Computed values

## P4/mmm TiAlN2(110) [rock salt (100)] on Fm-3m Cu(111), fit 2
r2SCAN+rVV10 results
interface separation energy: 1.89 J m-2
shortest distance across the interface: 2.09 angstrom
contact potential difference V_CPD: -2.35 eV

## ScN(100) [Fm-3m]/GaP(110) [F-43m] interface
r2SCAN+rVV10 with HSE06 band edges results
valence-band edge of ScN above that of GaP: 0.121 eV
conduction-band edge of ScN above that of GaP: -1.17 eV

## BaTe2(112) [I4/mcm]/BaTiO3(110) [P4mm] interface
r2SCAN+rVV10 results
interface separation energy: 0.999 J m-2
shortest distance across the interface: 2.48 angstrom
interface dipole potential: -0.0665 eV

## MoN2Zn (P6_3mc, no. 186)
r²SCAN results
density ρ: 7.49 g/cm³
energy above the convex hull of competing phases: 8 meV/atom
cohesive energy of the solid: 4.60 eV atom⁻¹

## Fe3Al2Si3(001) [P-1]/ZnPdF6(12-32) [R-3] interface
r2SCAN+rVV10 results
interface separation energy: 5.13 J m-2
shortest distance across the interface: 1.67 angstrom
interface dipole potential: -3.50 eV

## Pnma NiSi(011) on F-43m CuCl(110)
r2SCAN+rVV10 results
shortest distance across the interface: 2.13 angstrom
interface dipole potential: -0.0641 eV

## In0.875Ga0.125As0.125P0.875/InP heterostructure grown on InP(001)
HSE06 with spin–orbit coupling results
conduction-band edge of InP above that of In0.875Ga0.125As0.125P0.875: 0.0480 eV
valence-band edge of In0.875Ga0.125As0.125P0.875 above that of InP: 0.0973 eV
calculated band gap of In0.875Ga0.125As0.125P0.875: 1.24 eV
calculated band gap of InP: 1.38 eV

## OSc2Se2 (C2/m, no. 12)
r²SCAN results
ion-clamped dielectric constant (r²SCAN): 6.95

## Pbam Ti9Se2(010) on Fdd2 TiP2S6(110)
r2SCAN+rVV10 results
shortest distance across the interface: 2.27 angstrom
interface dipole potential: -1.52 eV

## Ta3AlC2(0001) [P6_3/mmc]/AlF3(0001) [R-3c] interface
r2SCAN+rVV10 results
shortest distance across the interface: 1.79 angstrom
interface dipole potential: -1.94 eV

## InP(110) [F-43m]/BaS(100) [Fm-3m] interface
r2SCAN+rVV10 with HSE06 band edges results
valence-band edge of InP above that of BaS: 0.893 eV
conduction-band edge of InP above that of BaS: -0.791 eV

## InScZr2 (I4/mmm, no. 139)
r²SCAN results
first-stage gravimetric Al uptake capacity: 1.6 %

## CaGeN2(001) [I-42d]/La2Si2O7(011) [P2_1/c] interface, coincidence cell 2
r2SCAN+rVV10 results
interface separation energy: 1.52 J m-2
shortest distance across the interface: 2.32 angstrom
interface dipole potential: 0.792 eV

## Pnma MoO3(100) on P-3m1 La2O2Se(0001)
r2SCAN+rVV10 results
interface separation energy: 0.490 J m-2
shortest distance across the interface: 2.72 angstrom
interface dipole potential: 1.44 eV

## SnO2(101) [P4_2/mnm]/RbDyO2(0001) [R-3m] interface
r2SCAN+rVV10 with HSE06 band edges results
remark: 4f levels left out
valence-band edge of SnO2 above that of RbDyO2: -2.23 eV
conduction-band edge of SnO2 above that of RbDyO2: -4.41 eV

## ScSi(001) [Cmcm]/ZrGeO4(001) [I4_1/a] interface
r2SCAN+rVV10 with HSE06 band edges results
remark: this method failed a lab check: a barrier's change between two metals on one substrate
n-type barrier height: 1.77 eV
p-type barrier height: 4.05 eV

## Fm-3m Co(110) on F-43m ZnTe(110)
r2SCAN+rVV10 results
shortest distance across the interface: 2.48 angstrom
interface dipole potential: 0.256 eV

## Re(10-10) [P6_3/mmc]/In2Si2O7(110) [C2/m] interface
r2SCAN+rVV10 results
shortest distance across the interface: 2.02 angstrom
interface dipole potential: 0.315 eV

## P-62m TaN(10-10) on P63/mmc Cr2AlC(0001)
r2SCAN+rVV10 results
interface separation energy: 4.57 J m-2
shortest distance across the interface: 1.89 angstrom
contact potential difference V_CPD: -0.0958 eV

## Zr/HfO2 interface
r2SCAN with HSE06 band edges results
remark: a learned potential made the glass; doubtful
p-type barrier height: 4.37 eV

## TiO2(101) (anatase structure)–Rh(111) interface
r2SCAN+rVV10 with HSE06 band edges results
n-type barrier height: 0.424 eV
measured: Rh on TiO2 (rutile): Schottky barrier for electrons = 0.6 eV (n-type, in air)

## ZnxCd1−xSe (x = 0.1875)/AlxGa1−xSb (x = 0.75) heterostructure grown on ZnTe(110)
HSE06 with spin–orbit coupling results
remark: this method failed a lab check: barrier for electrons
conduction-band edge of Al0.75Ga0.25Sb above that of Zn0.1875Cd0.8125Se: 1.21 eV

## In0.8125Ga0.1875As0.3125P0.6875/In0.8125Ga0.1875As0.5P0.5 on InP(001)
HSE06 with spin–orbit coupling results
conduction-band edge of In0.8125Ga0.1875As0.5P0.5 above that of In0.8125Ga0.1875As0.3125P0.6875: -0.0673 eV
valence-band edge of In0.8125Ga0.1875As0.3125P0.6875 above that of In0.8125Ga0.1875As0.5P0.5: -0.0917 eV
calculated band gap of In0.8125Ga0.1875As0.3125P0.6875: 1.10 eV
calculated band gap of In0.8125Ga0.1875As0.5P0.5: 0.938 eV

## CaSO4(010) [Cmcm]/SrO2(001) [I4/mmm] interface
r2SCAN+rVV10 results
interface separation energy: 0.407 J m-2
shortest distance across the interface: 2.63 angstrom
interface dipole potential: 0.375 eV

## Co(0001) [P6_3/mmc]/GaP(111)B [F-43m] interface
r2SCAN+rVV10 results
remark: this method failed a lab check: work of separation
interface separation energy: 2.90 J m-2

## Pd3Sn(100) [Pm-3m]/Ge(100) [Fd-3m] interface
r2SCAN+rVV10 with HSE06 band edges results
remark: this method failed a lab check: a barrier's change between two metals on one substrate
n-type barrier height: 0.577 eV
p-type barrier height: 0.0938 eV

## Ta(110) [Im-3m]/BaSi2O5(100) [Pnma] interface
r2SCAN+rVV10 results
remark: this method failed a lab check: work of separation
interface separation energy: 0.466 J m-2

## MgAu(110) [Pm-3m]/InF3(01-12) [R-3c] interface, coincidence cell 2
r2SCAN+rVV10 results
remark: this method failed a lab check: work of separation
interface separation energy: 1.54 J m-2

## Sb3Co on amorphous HfSiO4
r²SCAN results
remark: a learned potential made the glass
separated-electrode WF: 4.39 eV
work of separation with slabs frozen at the interface geometry: 0.143 J m-2

## I222 Ag2BaSnS4(001) on F-43m InSb(110)
r2SCAN+rVV10 with HSE06 band edges results
valence-band edge of Ag2BaSnS4 above that of InSb: -0.369 eV
conduction-band edge of Ag2BaSnS4 above that of InSb: 0.863 eV

## WTeS/PtTeSe heterobilayer
r2SCAN+rVV10 with HSE06 band edges results
remark: this method failed a lab check: barrier for holes
valence-band edge of PtTeSe above that of WTeS: 0.373 eV

## In2Se3-tet/PtTeSe heterobilayer
HSE06 with r2SCAN's spin-orbit shift results
calculated band gap of PtTeSe: 1.13 eV
calculated band gap of In2Se3-tet: 1.50 eV